DFT results

With DFT (PBEsol), we obtain for ZnS (space group P6$_3$mc) (initial space group P63mc, form 1) a unit cell dimension a of 3.784 Å, a lattice parameter c of 43.27 Å, a D$_{calc}$ of 4.221 g/cm^3, an average nearest-neighbor distance of 2.317 Å and a shortest Zn–X distance (X any atom) of 2.317 Å. Experimentally, ZnS (wurtzite, P63mc) has a density of 4.1 g/cm³ (300 K). With r2SCAN meta-GGA, we obtain for TaVO5 (space group P21/m) a unit cell dimension a of 3.917 Å, a b-axis length of 3.722 Å, a lattice parameter c of 12.40 Å, a D$_{calc}$ of 5.731 g/cm^3, an average nearest-neighbor distance of 1.796 Å and a β angle of the conventional unit cell of 90.09 deg. With DFT (PBE), we obtain for ZrHfCo$_4$Si$_4$ (space group C2/m) a unit cell dimension a of 10.34 Å, a b-axis length of 3.735 Å, a lattice parameter c of 7.469 Å, a D$_{calc}$ of 7.632 g/cm^3, an average nearest-neighbor distance of 2.367 Å and a β angle of the conventional unit cell of 111.2 deg. Calculations on FeSr$_2$I$_6$ (space group Fm-3m) with DFT-LDA yield a unit cell dimension a of 10.44 Å, a D$_{calc}$ of 5.803 g/cm^3, an average nearest-neighbor distance of 2.791 Å, a shortest I–X distance (X in the first shell) of 2.534 Å and a largest I–ligand distance in the first coordination shell of 2.534 Å.